Computed values

formula  symmetry  theory  remark  magnetic moment [μB per atom]
Mg4O7Zn3  I4/mmm  DFT (r2SCAN)  -  0.00
Ag8Be4Sn2TaMoTe16  P1  r²SCAN+rVV10  the magnetic order is undecided  0.09
Ag16Cd7I2Mn2S6Sn7Te24  Cm  r²SCAN+rVV10  the magnetic order is undecided  0.00
Li4OBrCl  P4/nmm  DFT (r2SCAN)  -  0.00
TiCl4 (titanium tetrachloride)  P21/c  r²SCAN+U  -  0.00
Ge2IrPt  P21/m  DFT (r2SCAN)  -  0.00
Ba4OSb2  P4/nmm  DFT (r2SCAN)  -  0.00
Ga2S2Sc4Si2SrY  Cmcm  DFT (r2SCAN)  the magnetic order is undecided  0.02